Calculated properties

[r²SCAN] SrF₂ (Fm-3m, No. 225), fluorite-type structure, in tension along [110], other stresses relaxed (remark: past the first instability in r2SCAN): elastic strain energy per atom under a tensile strain of 30% = 239.1 meV/atom, elastic strain energy per atom under a tensile strain of 32.5% = 265.4 meV/atom
[HSE06] AlN, yttrium-vacancy pair (Y_Al–v_N), in its lowest form at each charge (remark: not checked against measurements): Ω_rel for q = +1 with E_F at the valence-band maximum = 9.1 Å^3, ΔV_rel (q = +1, E_F = E_C) = 16.1 Å^3, formation energy shift per percent of tensile biaxial (001) strain, q = +1, at E_F = E_V = -135 meV/%, strain derivative of the defect formation energy for uniaxial stress along [100] (tensile strain positive), charge state +1, E_F at the VBM, minimum over defect orientations = -63 meV/%, max ∂E_form/∂ε for [100] uniaxial stress, tension positive, maximum taken over orientations, charge state q = +1, ε_F = VBM = -16 meV/%
[r2SCAN+rVV10] surface-hydroxylated m-ZrO₂(001) having 7.5 bridging hydroxyls (OH) per nm² and then taking up 3.7 HCl/nm², 1.07 nm² cell (remark: from a provisional projection): baseline mean ICOHP per surviving O–Zr back bond, prior to modification, surface O that goes on to bond 1 added H = -6.25 eV, avg. ICOHP (O–Zr back bonds, intact), after modification, surface O bound to 1 added H = -4.48 eV
[ωB97M-V//r2SCAN+rVV10] β-phase ZrF₄(100), reaction Zr* + 4 F* + 2 N2H4(g) → Zr vacancy + ZrF4(N2H4)2(g) at a top Zr atom (originally bonded to 6 F), 1.54 nm² cell (remark: not checked against measurements): overall reaction energy, normalized per atom removed = 1.30 eV
[optB88-vdW//rev-vdW-DF2] reaction Si2H6* → SiH3SiH2* + H* on Si-terminated PtSi(011) (axes b < a < c) precovered with 4.4 PF3 per nm², 1.58 nm² cell (remark: the same calculation in rev-vdW-DF2 missed its lab check on clean surfaces' barriers; the layer rearranges into a lower form than its reference; the layer has a lower arrangement that the search missed; the barrier may be too high, as the path starts above the reactants' lowest state; counts from the reactant's rearranged layer; the top may be too high, as its layer is in a higher form than the reactant's; the search may have missed a lower arrangement of the layer): intrinsic activation energy of the surface step, from the adsorbed reactant = 1.38 eV
[HSE06 + one-dimensional multiphonon theory] Si, tin-fluorine pair (Sn_Si–Fᵢ), net spin 1 μB at charge 0 and 0 μB at charge -1, in a metastable form at charge 0 (remark: one charge is never the lowest (negative U); from an extrapolated curve; near or past the s-wave limit, so it only shows fast capture; such values missed their lab check badly, and real capture can be far faster): direct MPE hole capture cross section at 300 K (initial charge -1) = 3e-13 cm², direct MPE hole capture cross section at 150 K (initial charge -1) = 4.6e-13 cm², direct MPE hole capture cross section at 450 K (initial charge -1) = 2.2e-13 cm², hole capture coefficient C_p at 300 K by direct multiphonon capture, initial charge state -1 = 4.7e-06 cm³/s, activation energy of the hole capture cross section near 300 K for charge state -1 = -0.02 eV
[HSE06] alpha-MoO₃ (Pnma, No. 62), boron replacing molybdenum: minimum B–O interatomic distance in charge state -1 = 1.31 Å, Δr(B) from the lattice site, q = -1 = 0.74 Å, minimum B–O interatomic distance in charge state -3 = 1.24 Å, Δr(B) from the lattice site, q = -3 = 1.13 Å
[DD-r2SCAN] Ge, aluminum-nitrogen pair (Al_Ge–N_Ge), net spin 0 μB at charge 0 and 1 μB at charge -1 (remark: one charge is never the lowest (negative U)): mass-weighted atomic displacement between the relaxed 0 and -1 charge states = 5.24 amu^½ Å, maximum atomic displacement between charge states 0 and -1 = 0.53 Å